crystal, system, theory, remark, "log₁₀ of uptake rate on TiN(100) over HfO2 (lower limit, 250 °C)", "log₁₀ of uptake rate on TiN(100) over HfO2 (lower limit, 400 °C)", upper bound of the log10 uptake-rate ratio of TiN(100) to HfO2 at 250 °C, upper bound of the log10 uptake-rate ratio of TiN(100) to HfO2 at 400 °C
bare TiN(100) versus amorphous HfO2 with 6.7 OH per nm², "initial uptake of MoO2Cl2 after the inhibitor pyridine (100 Pa; a layer with a one-molecule gap in each cell wherever it stays), precursor at 10 Pa", transition-state theory on rev-vdW-DF2//r2SCAN+rVV10 (no better than guessing on published processes), "this method missed its lab check on sticking probabilities; first steps on ideal surfaces, not a film's selectivity; one patch of a glass that a learned potential made; the limits are for a further step that takes 1 s or no time; this approach missed its lab check on selectivity; uptake on TiN(100) is rough", -4.6, -7.6, 0.0, 0.1